First-principles data

* Sb2Ge3O9, freestanding sheet: HSE06@PBE electron affinity 1.8 eV
* Si3H, sheet, with Br for the outermost H: HSE06 electron affinity 4.3 eV
* orthorhombic BaAg2SnS4 (barium silver tin sulfide) (space group I222), (010) face, 10.7 Å slab: r2SCAN+rVV10 electron affinity 4.1 eV
* monoclinic W2SSe3 (space group C2/m), freestanding sheet, 2 monolayers: HSE06@PBE electron affinity 3.2 eV
* lonsdaleite silicon, (10-10) face, 13.3-Å-thick slab passivated with hydrogen: LDA electron affinity 3.8 eV
* Li3Cl2I (space group I4/mmm), (110) surface, 8.2 Å film: PBEsol electron affinity 1.5 eV
* Ge4Se3Te (space group Cmc21), sheet, 1 layer: LDA electron affinity 3.7 eV
* cubic PtSnS (platinum tin sulfide) (space group P213), (001) face, 6.1 Å slab: PBE electron affinity 4.6 eV
* monoclinic HfZrS4 (hafnium zirconium sulfide) (space group C2/m), freestanding sheet, 1-layer: rev-vdW-DF2 electron affinity 5.5 eV
* α-quartz germanium oxide, (0001) face, 7.6 Å slab: AM05 electron affinity 5.6 eV
* KO3Cl (space group Pnma), (100) surface, 20.7 Å film: PBE electron affinity 1.2 eV
* trigonal Ga2InSbAs2 (space group P3m1), (11-20) face, 6.4 Å slab: PBE+D3 electron affinity 4.5 eV